Simulation summary

Fe2O2(TeO3) (P21/c), (10-1) surface, ending in O over O and Fe
functional: r2SCAN+U
perpendicular relaxation of the outermost oxygen atoms away from the slab's central plane: -0.24 Å

Mg₂NSc₆ (Fm3̄m, No. 225), (111)-oriented surface, top layer Sc₃Mg, then N
functional: r2SCAN
perpendicular relaxation of the outermost scandium atoms away from the slab's central plane: 0.03 Å
perpendicular relaxation of the outermost magnesium atoms away from the slab's central plane: -0.02 Å

As₂CaRu₂ (I4/mmm, No. 139), (101)-oriented surface, top layer As, then Ru
functional: r2SCAN
perpendicular relaxation of the outermost arsenic atoms away from the slab's central plane: 0.03 Å

CN₆Si₄Y₂ (P2₁/c, No. 14), (001)-oriented surface, top layer a half layer of N, then N
functional: r2SCAN
perpendicular relaxation of the outermost nitrogen atoms away from the slab's central plane: -0.09 Å

Cu₂O₈Sr₅ (I4/mmm, No. 139), (101)-oriented surface, top layer a half layer of O, then 2 Sr
functional: r2SCAN
perpendicular relaxation of the outermost oxygen atoms away from the slab's central plane: -0.22 Å

Ba3Pd3In (Cmcm), (001) surface, ending in half a plane of BaPd over Ba
functional: r2SCAN
perpendicular relaxation of the outermost barium atoms away from the slab's central plane: 0.02 Å
perpendicular relaxation of the outermost palladium atoms away from the slab's central plane: -0.60 Å

HfN₂Zr (R3̄m, No. 166), (101̄1)-oriented surface, top layer a half layer of Hf, then N
functional: r2SCAN
perpendicular relaxation of the outermost hafnium atoms away from the slab's central plane: -0.20 Å

Cs₂Fe(SO₄)₂·6H₂O (P2₁/c, No. 14), (102̄)-oriented surface, top layer a half layer of H, then a half layer of H and H
functional: r2SCAN+U
perpendicular relaxation of the outermost hydrogen atoms away from the slab's central plane: -1.06 Å

Ag₂Al₃Sr (P6/mmm, No. 191), (101̄1)-oriented surface, top layer a half layer of Al, then Ag
functional: r2SCAN
perpendicular relaxation of the outermost aluminum atoms away from the slab's central plane: -0.16 Å

Hf₅MgN₆ (C2/m, No. 12), (131)-oriented surface, top layer Hf5MgN6, then Hf5MgN6
functional: r2SCAN
perpendicular relaxation of the outermost hafnium atoms away from the slab's central plane: -0.11 Å
perpendicular relaxation of the outermost nitrogen atoms away from the slab's central plane: 0.04 Å
perpendicular relaxation of the outermost magnesium atoms away from the slab's central plane: 0.01 Å

Zr4CO (P2/m), (100) surface, ending in 2 Zr over CO
functional: r2SCAN
perpendicular relaxation of the outermost zirconium atoms away from the slab's central plane: -0.06 Å

La₂Sb (I4/mmm, No. 139), (110)-oriented surface, top layer a half layer of La, then LaSb
functional: r2SCAN+rVV10
perpendicular relaxation of the outermost lanthanum atoms away from the slab's central plane: -0.15 Å

Ba₅Cr₅O₁₄ (P3̄m1, No. 164), (101̄0)-oriented surface, top layer Ba₂CrO₂, then O
functional: r2SCAN
perpendicular relaxation of the outermost barium atoms away from the slab's central plane: -0.10 Å
perpendicular relaxation of the outermost chromium atoms away from the slab's central plane: -0.28 Å

TaVO4 (C2/m), (110) surface, ending in O over O and V
functional: r2SCAN+U
perpendicular relaxation of the outermost oxygen atoms away from the slab's central plane: -0.03 Å

η-N₂Ti₃, (0001)-oriented surface, top layer Ti, then N
functional: r2SCAN
perpendicular relaxation of the outermost titanium atoms away from the slab's central plane: -0.06 Å

O₄PdSe (C2/c, No. 15), (111̄)-oriented surface, top layer SeO₂, then O
functional: r2SCAN
perpendicular relaxation of the outermost selenium atoms away from the slab's central plane: -0.16 Å